Computed values

Q: What does r2SCAN give for interstitial Mg in zinc-blende InAs (space group F-43m) (charge +2) (remark: the host's gap nearly or wholly closes in this functional)?
A: The Mg–As bond-stretching stiffness for each of the 4 As atoms closest to Mg is 2.7 eV/Å² and the Mg–In bond-stretching stiffness for each of the 6 In atoms closest to Mg is 1.4 eV/Å².